PBEsol+U+V run on La₂CuFeO₆ (space group R3̄, #148), element: Cu finished: mean U_LR = 9.34 eV, mean extended Hubbard parameter V for metal–ligand pairs (linear response) = 1.10 eV, d character of the VBM (PBEsol+U+V) = 14 %
r2SCAN run on Sr₂Ni₂CoFeN₄ (space group P1̄, #2) finished: theoretical density = 5.05 g cm⁻³, E_coh = 4.51 eV per atom, D(EF) = 0.256 per eV per atom